{"compound": "gas-phase reaction SeCl → Se + Cl", "method": "ωB97M-V//PBE0-D3(BJ)", "ΔH_diss(298 K) of the bond [kJ mol⁻¹]": 264.6, "reaction free energy at 298 K and 1 bar [kJ mol⁻¹]": 236, "reaction free energy at 500 K and 1 bar [kJ mol⁻¹]": 216, "reaction free energy at 700 K and 1 bar [kJ mol⁻¹]": 196}
{"compound": "second intermediate in the aqueous cleavage of the Si-N bond of Si(OH)-NH at a corner of the cage Si4(NH)6, whose other corners bear H (a cluster model of silicon nitride) by F⁻", "system": "3 further explicit waters, etchant at 1 mol/L, associative path; at this point: adduct", "method": "B3LYP-D4/C-PCM", "Si-N bond distance (bond to the leaving group) [angstrom]": 2.038, "Si–F bond distance (new bond) [angstrom]": 1.731, "angle subtended at the central atom by the added group and the leaving group [degrees]": 173}
{"compound": "N on O's site in amorphous In-Ga-Zn oxide (In:Ga:Zn = 5:1:3)", "system": "at an O site originally bonded to Zn at 2.10 Å, In at 2.10 Å, In at 2.12 Å, In at 2.33 Å", "method": "HSE", "remark": "a learned potential made the glass; not checked against measurements, and a related check on crystals missed; one site in one model", "(+/−) transition level above the valence band [eV]": 1.30}
{"compound": "Al single atom on defective free-standing 1H-WSe2 monolayer with a four-atom vacancy (1 W + 3 neighbouring Se) cut from the upper side", "method": "RPBE on r2SCAN+rVV10 geometries", "remark": "the same calculation in r2SCAN+rVV10 missed its lab check", "depth of the deepest binding site below the free-atom energy (positive if bound) [eV]": 3.69, "penetration transition-state energy vs. free atom [eV]": -2.04, "energy of the most strongly bound site measured from the adatom state on the pristine sheet [eV]": -3.31, "E_TS for penetration vs. adatom on the pristine sheet [eV]": -1.66}